With strained cells' stresses (r2SCAN), we obtain for ZnSb2 [P21/c] (temperature: 600, bands: hse06, carriers: holes, doping: 19) a longitudinal modulus, as AMSET was given it of 77 GPa.